trigonal ZrTiS$_2$Se$_2$ (#156) | r2SCAN meta-GGA (remark: doubtful: it includes the strain energy of another functional's geometry) | E$_f$ -1.51 eV atom⁻¹
orthorhombic Zr$_2$HfSn$_3$O$_9$ (#65) | DFT (PBE) | E$_f$ -2.38 eV atom⁻¹